Simulation summary

With r2SCAN+rVV10, we obtain for monoclinic MnS4Si (C2/m, #12) an in-plane me* of 0.58 m0, an electron effective mass mn* (density of states) of 1.7 m0, a 300 K effective density of conduction-band states NC of 5.5e+19 cm^-3, an energy offset of the next same-spin conduction band of 0.25 eV, a hole effective mass of 0.55 m0 and a mh* (∥ layers) of 0.39 m0.
With r2SCAN+rVV10, we obtain for tetragonal Cl4Fr2Sn (I4/mmm, #139) a n(Sn 5s) per atom summed over filled states of 1.9, a centre of gravity of the occupied Sn 5s states with respect to the top of the valence band of -5.64 eV, a n(Sn 5p) per atom summed over filled states of 1.4, a n(Cl 3p) per atom summed over filled states of 5.6 and a centre of gravity of the occupied Cl 3p states with respect to the top of the valence band of -3.64 eV.
With r2SCAN+rVV10, we obtain for monoclinic PtSSe (C2/m, #12) a hole density-of-states effective mass of 4.6 m0, a NV (300 K) of 2.4e+20 cm^-3 and a splitting of the top two valence bands of 0.31 eV.
With r2SCAN, we obtain for orthorhombic HfRu6Sc5 (Immm, #71) a R(450 nm) of 40 %, a R(550 nm) of 44 %, a R(633 nm) of 34 % and a R(650 nm) of 32 %.
With r2SCAN, we obtain for orthorhombic FeMn2Sn (Imm2, #44) a plasma frequency ωp of 2.66 eV, an rms Fermi velocity ⟨v_F²⟩^(1/2) of 3.00 ×10⁵ m/s, a λ × ρ0 of 22.0 ×10⁻¹⁶ Ω m², a minimum unscreened plasma frequency of 1.59 eV, an ωp,max of 3.19 eV and a ρλ product along the best axis of 14.7 ×10⁻¹⁶ Ω m².
With r2SCAN, we obtain for Zr5GaSn3 (P63/mcm) a R(450 nm) of 45 %, a R(550 nm) of 49 %, a R(633 nm) of 50 % and a R(650 nm) of 50 %.
With r2SCAN, we obtain for orthorhombic CuPRu (Pmn21, #31) an atomic volume of 14.0 A^3/atom.
With r2SCAN, we obtain for monoclinic C3Si3Ti4V2 (C2/c, #15) an imaginary dielectric function ε2 (interband only) at 3 eV of 15 and an imaginary dielectric function ε2 (interband only) at 5 eV of 12.
With r2SCAN, we obtain for orthorhombic Mo2W (Cmcm, #63) a formation energy of 0.00 eV per atom.
Calculations on tetragonal B2PRu5Zr2 (P4/mbm, #127) with r2SCAN yield an electronic density of states at the Fermi level N(EF) of 0.35 per eV per atom.
Calculations on Co2GeO3 (P-1) with r2SCAN+U yield a Ge–O nearest-neighbor distance of 1.88 Å and a Co–O nearest-neighbor distance of 1.98 Å.
With r2SCAN, we obtain for orthorhombic Ru3Sc2Si5 (Ibam, #72) a Ru–Si nearest-neighbor distance of 2.30 Å and a Sc–Si nearest-neighbor distance of 2.90 Å.
Calculations on monoclinic C6Nb5Zr (C2/m, #12) with r2SCAN (remark: metallic, and in good metals electrons carry most of the heat) yield a B/G ratio of 1.44, a longitudinal acoustic velocity of 8.72 km/s, a transverse elastic wave velocity vt of 5.24 km/s, an average sound velocity of 5.79 km/s, a Debye temperature of 764 K and a minimum lattice contribution to the thermal conductivity of 2.1 W m-1 K-1.
With r2SCAN+rVV10, we obtain for orthorhombic AlCs2NaSb2 (Ibam, #72) an electric field gradient (EFG) Vzz at cesium nuclei of -3.97 ×10²¹ V/m², an asymmetry parameter of the electric field gradient at Cs of 0.04, a Cs quadrupolar coupling constant CQ (absolute value) of 0.329 MHz, a highest Cs NQR frequency of 0.071 MHz, an electric field gradient (EFG) Vzz at sodium nuclei of 0.97 ×10²¹ V/m² and an asymmetry parameter of the electric field gradient at Na of 0.17.
Calculations on Y7PBr12 (R-3) with r2SCAN+rVV10 yield an Y–P nearest-neighbor distance of 2.60 Å and an Y–Br nearest-neighbor distance of 2.83 Å.
With r2SCAN+rVV10, we obtain for S4I2O15 (P1) an elastic constant C24 of 3.5 GPa, an elastic constant C25 of -7.4 GPa, an elastic constant C26 of -6.8 GPa, an elastic constant C34 of -3.6 GPa, an elastic constant C35 of -5.8 GPa and an elastic constant C36 of 1.0 GPa.
Calculations on monoclinic S3Zr2 (C2/m, #12) with r2SCAN yield an elastic constant C11 of 157 GPa, an elastic constant C12 of 41.9 GPa, an elastic constant C13 of 56.2 GPa, an elastic constant C22 of 161 GPa, an elastic constant C23 of 59.8 GPa and an elastic constant C33 of 126 GPa.
Calculations on monoclinic Na4O6TeZn (C2, #5) with r2SCAN yield a formation energy of -1.70 eV per atom.
With r2SCAN+rVV10, we obtain for hexagonal CsDyS2 (P63/mmc, #194) (remark: 4f levels left out) a slope of Eg versus pressure of -38.4 meV/GPa, a theoretical volumetric deformation potential of the energy gap of 1.85 eV and a bulk modulus (K) of 48.1 GPa.
Calculations on cubic Co4FeTi (F-43m, #216) with r2SCAN yield a net magnetization of 1.42 μB per atom.
Calculations on RbLiIn2I8 (P-3) with r2SCAN+rVV10 yield an average partial charge on rubidium by Bader partitioning of 0.89 e, an average partial charge on lithium by Bader partitioning of 0.91 e, an average partial charge on indium by Bader partitioning of 1.14 e and an average partial charge on iodine by Bader partitioning of -0.51 e.
With r2SCAN+U, we obtain for monoclinic NO5Pu3 (C2/c, #15) an electronic density of states at the Fermi level N(EF) of 0.031 per eV per atom.
Calculations on orthorhombic MoV6W5 (Immm, #71) with r2SCAN (remark: metallic, and in good metals electrons carry most of the heat) yield a B/G ratio of 4.12, a longitudinal acoustic velocity of 5.15 km/s, a transverse elastic wave velocity vt of 2.20 km/s, an average sound velocity of 2.49 km/s, a Debye temperature of 305 K and a minimum lattice contribution to the thermal conductivity of 0.90 W m-1 K-1.
With r2SCAN+rVV10, we obtain for orthorhombic AgAl4Te7 (Pmn21, #31) a normalized first moment of the occupied Te 5p projected density of states about EF of -2.37 eV.